Simulation summary

Calculations on a (100) slab of Au₈InSn₂ intermetallic (No. 12) (t_film = 14.7 Å) with DFT (PBEsol) yield an electron work function of 4.5 eV.

Calculations on a neutral tantalum vacancy (V_Ta) (site 7 of 7) in tantalum niobium carbide Ta₇NbC₄ (No. 156) (48 atoms/cell) with DFT (r2SCAN) yield an avg. 1NN radial relaxation around the defect (+ outward, − inward) of 0.062 Å and a largest atomic shift in the host crystal of 0.081 Å.

Calculations on a neutral molybdenum-on-iridium antisite defect (Mo_Ir) (site 2 of 2) in VMoIr₆ intermetallic (No. 187) (24-atom supercell, referenced to the pure elements) with r2SCAN+SOC (remark: doubtful: it includes the strain energy of another functional's geometry) yield a formation energy of 0.5 eV.

With HSEsol, we obtain for silicon-site tin (Sn_Si) in BeAg₂SiTe₄ (No. 82) (1/4 substitution) a calculated maximum gap around the Fermi energy of 1.371 eV and a calculated energy gap between occupied and unoccupied states of 1.371 eV.